DFT results

| compound | case | method | remark | result |
|---|---|---|---|---|
| Mo(110) surface with a 1/2 ML (2×1) oxygen overlayer in threefold sites | surface Mo atom (bonded to 2 O and 10 Mo, and to C of the adsorbate; 1.2 Å below the adsorbate-free surface's top heavy atom) beside reacted W(CO)6 (split into C5O5W (on Mo and O) and CO (on Mo)), adsorbed at an areal density of 0.89/nm² | PBEsol ΔSCF on r2SCAN+rVV10 geometries | its lab check passed, but had no case like this; other products may be lower | Mo 3d5/2 XPS peak position on a Fermi-referenced binding-energy scale calibrated with one measured line 228.15 eV; Mo 3d5/2 chemical shift referenced to the substrate's own Mo 3d5/2 line 0.26 eV |
| the aqueous cleavage of the Si-O bond of Si(OH)3-OSi(OH)3 (a cluster model of SiO2) by OH⁻ | 1 further explicit water, etchant at 1 mol/L, associative path | r2SCAN-D4/SMD//B3LYP-D4 | this method missed its lab check; with so few waters the separated reactants lie too high, so the etchant seems too reactive | ΔG of the reactant complex vs. separated reactants (25 °C) -61.3 kJ mol⁻¹; Gibbs free energy of the first transition state (Si-O bond formation) relative to the separated reactants at 25 °C -6.9 kJ mol⁻¹; Gibbs free energy of the intermediate (adduct) relative to the separated reactants at 25 °C -34.0 kJ mol⁻¹; Gibbs free energy of TS2 (Si–O bond cleavage) relative to the separated reactants at 25 °C -14.0 kJ mol⁻¹; G<sub>rel</sub> of the product complex (25 °C, reference: infinitely separated reactants) -48.1 kJ mol⁻¹ |